Calculated properties

RPBE//rev-vdW-DF2 predicts that the reaction Ir(EtCp)* → Ir* + (EtCp)* on Ir(111) (remark: this method puts whole depositions too far uphill) has a reaction energy with each species adsorbed separately of 1.47 eV. optB88-vdW//rev-vdW-DF2 predicts that the elementary step Ni(CH3N(CH2)CH2CH2N(CH3)CH3)Cl2* → NiCl2* + CH3N(CH2)CH2CH2N(CH3)CH3* over Al–Ni-terminated NiAl(110) (remark: this method puts whole depositions too far uphill) has a reaction energy with each species adsorbed separately of -0.16 eV. rev-vdW-DF2 predicts that the reaction Al(CH3CH(CH2)CH3)3Cl* + Cu* → Al(CH3CH(CH2)CH3)2Cl* + Cu(CH3CH(CH2)CH3)* on Al-terminated θ-CuAl2(001) (remark: this method puts whole depositions too far uphill; the surface itself rearranges) has a reaction energy with each species adsorbed separately of -0.36 eV. r²SCAN+rVV10//rev-vdW-DF2 gives the reaction Ru(EtCp)* → Ru(cyclo[C(CHCH3)CHCHCHCH])* + H* on Al-terminated RuAl(100) (remark: this method puts whole depositions too far uphill) a reaction energy with each species adsorbed separately of 0.91 eV. RPBE//r²SCAN+rVV10 gives the reaction ZrCp(NMe2)3 → Zr(C5H5)(NMe2)2* + NMe2* (ZrCp(NMe2)3 = (cyclopentadienyl)tris(dimethylamido)zirconium) on clean (110) surface of tungsten (1.13 nm² surface unit cell) (remark: not checked against measurements) a reaction energy with the products still adsorbed and the surface annealed, referenced to the separated reactants of -0.41 eV. r²SCAN on r²SCAN+rVV10 geometries predicts that the reaction C=C + H2O → C(OH)-CH of one molecule with one C=C bond in hydrogenated amorphous carbon (a-C:H) with 36% H (modelled as C96H54) (at one 1.34 Å bond picked as typical, with the attacked C bonded to 1 H and 2 C, and the double bond's other C to 1 H and 2 C at angles of 119° and 121° to the bond) (remark: the same calculation in r2SCAN+rVV10 missed its lab check on reaction energies; the glass is a bond-switching model) has a reaction energy ΔE referenced to the isolated molecule and the bare glass, negative if favorable of 0.55 eV. optB88-vdW//r²SCAN+rVV10 gives the reaction MoO2Cl2 → MoO2Cl* + Cl* at a full inhibitor layer of (dimethylamino)trimethylsilane (bound by SiMe3(NMe2) + H* → SiC3H9* + C2H7N; 2.5 per nm²), less one molecule per cell, on amorphous HfO2 surface with an OH density of 6.7 nm⁻² (1.19 nm² surface unit cell) (remark: not checked against measurements; one patch of a glass that a learned potential made) a reaction energy from the separated reactants to the adsorbed products of -1.62 eV. RPBE//r²SCAN+rVV10 predicts that the ligand transfer F* + BBr3 → Br* + BFBr2, which hands Br to a top Al atom (originally bonded to 3 O and 3 F) on fluorinated α-Al2O3 (0001) surface with an F coverage of 15.3 nm⁻² (surface unit cell of 1.37 nm²) (remark: not checked against measurements; a surface atom is also pulled from its site) has a final-state energy before desorption, relative to the separated reactants of 1.66 eV.